First-principles data

According to HSE06 with spin–orbit coupling, Cu2HgSiTe2Se2 (C2) has a ni(600 K) of 5.7e+15 cm⁻³ and a ni(900 K) of 1.8e+17 cm⁻³. At the r2SCAN with spin–orbit coupling level, electron carriers in Ba3GeO5 (P-43m, #215) shows a thermoelectric power (TEP) at 300 K with doping of 1e+18 per cubic centimetre of -381 μV/K, a thermoelectric power (TEP) at 300 K with doping of 1e+19 per cubic centimetre of -193 μV/K and a thermoelectric power (TEP) at 300 K with doping of 1e+20 per cubic centimetre of -58 μV/K. According to DFT-r2SCAN, Be2CuGaS4 (I-42m, #121) (remark: signs depend on the cell's orientation) has a r41 (ionic) of -0.21 pm/V and a r63 (ionic) of -0.17 pm/V. According to DFT-r2SCAN, In4AsP3 (P-43m) has a dE_g/dT at 300 K of -0.31 meV/K, an energy gap shift due to zero-point motion of -61 meV, a band gap renormalization at 300 K of -122 meV, an Eg(300 K) − Eg(0 K) of -61 meV and a mean optical dielectric constant of 10.30. According to r2SCAN with spin–orbit coupling, electrons in Au2O(SeO3)2 (Pba2) has a thermoelectric power (TEP) at 600 K with doping of 1e+18 per cubic centimetre of -614 μV/K, a thermoelectric power (TEP) at 600 K with doping of 1e+19 per cubic centimetre of -417 μV/K, a thermoelectric power (TEP) at 600 K with doping of 1e+20 per cubic centimetre of -228 μV/K and a thermoelectric power (TEP) at 600 K with doping of 1e+21 per cubic centimetre of -86 μV/K. According to r2SCAN+rVV10, ClH6N2Tl (C2/c, #15) has a vibrational free energy F_vib at T = 50 K of 206 meV atom⁻¹, a vibrational free energy F_vib at T = 100 K of 203 meV atom⁻¹, a vibrational free energy F_vib at T = 200 K of 189 meV atom⁻¹, a vibrational free energy F_vib at T = 298 K of 170 meV atom⁻¹, a vibrational free energy F_vib at T = 600 K of 86 meV atom⁻¹ and a vibrational free energy F_vib at T = 1000 K of -66 meV atom⁻¹. At the DFT-r2SCAN level, MgNa2Sn (P63/mmc, #194) shows an ion-clamped dielectric constant of 14.9, a lattice contribution to the static dielectric constant of 5.36, a refractive index of 3.85, a birefringence Δn of 0.844, a R (below Eg) of 0.346 and a high-frequency polarizability α∞ of 21.6 Å³ per formula unit. At the DFT-r2SCAN level, C3Ga2Hf5 (R-3m, #166) shows a vibrational free energy F_vib at T = 50 K of 51 meV atom⁻¹, a vibrational free energy F_vib at T = 100 K of 48 meV atom⁻¹, a vibrational free energy F_vib at T = 200 K of 33 meV atom⁻¹, a vibrational free energy F_vib at T = 298 K of 8 meV atom⁻¹, a vibrational free energy F_vib at T = 600 K of -104 meV atom⁻¹ and a vibrational free energy F_vib at T = 1000 K of -310 meV atom⁻¹.